tantalum at the Σ5 (310)[001] symmetric tilt grain boundary in bcc molybdenum, one solute atom per 0.78 nm² by GGA-PBEsol (remark: the same calculation in r2SCAN missed its lab check) => segregation energy from a substitutional site in bulk Mo (negative if bound) (most stable site) 0.01 eV